## SnGeO4 in Cmmm, (100) surface, 6.5 Å film
SevenNet-0 (machine-learned potential) results
surface formation energy: 0.79 J m⁻²

## Co6Pd in C2/m, (100) surface, 7.8 Å film
GGA-PBEsol results
surface formation energy: 2.95 J m⁻²